Calculated properties

At the DFT (PBEsol) level, Cu₂ZnGeSeS₃ (Cm) shows an isotropic shear modulus μ (Hill approximation) of 34.03 GPa, a modulus of elasticity (Hill average) of 89.61 GPa, a highest Γ-point phonon frequency of the simulation cell of 357.4 cm^-1, an energy of mixing ΔE_mix (reference states: Cu₂ZnGeSe₄ and Cu₂ZnGeS₄, both in space group I-42m) of 4.095 meV atom⁻¹, a Poisson's ratio νH in the Hill approximation of 0.317 and a vL (polycrystal) of 5.125 km s⁻¹.